Computed values

| Formula | Symmetry | Case | Functional | Result |
|---|---|---|---|---|
| TiMoN | I-4m2, tetragonal | - | PET-MAD-S 1.6 (machine-learned potential) | volume 12.0 A^3/atom |
| KLaSn2O6 | P4/mmm | - | PBEsol | formation energy from the elements -2.24 eV/atom |
| MgZnHgTe3 | Imm2 | +1% biaxial strain in the (001) plane | r2SCAN | unit-cell parameter a 4.550 Å; b lattice parameter 4.566 Å; length of lattice vector c 18.92 Å; crystal density 5.686 g/cm^3; avg. NN distance rNN 2.744 Å; d_min(Hg–first shell) 2.833 Å |
| HfZr4Se10 | R-3m, rhombohedral | - | r2SCAN | crystal density 6.585 g/cm^3; avg. NN distance rNN 2.678 Å; unit-cell parameter a 5.007 Å; length of lattice vector c 46.45 Å; average of the 4 shortest interatomic distances from the Se site 2.860 Å |
| Si4C3Ge | Amm2, orthorhombic | uniaxially strained by +2% along [001] | LDA | density of states within about 0.2 eV of the Fermi energy 0.113 states/eV per atom; E_strained − E_unstrained 3.141 meV per atom; uniaxial stress σ (positive in tension) 4.413 GPa |
| CoPd | Cmmm, orthorhombic | - | SevenNet-l3i5 (machine-learned potential) | volume 13.4 A^3/atom |
| SbGaSe2Te | C2/m, monoclinic | - | PBE+D3(BJ) | volume 25.5 A^3/atom |
| CSi13 | R3, rhombohedral | - | GFN1-xTB (tight binding) | elastic tensor component C13 54.18 GPa; elastic tensor component C33 186.8 GPa; elastic tensor component C44 46.29 GPa; VRH Poisson's ratio 0.274; Vickers hardness predicted by an empirical model 7.853 GPa; longitudinal sound speed in the polycrystalline material 8.650 km s⁻¹ |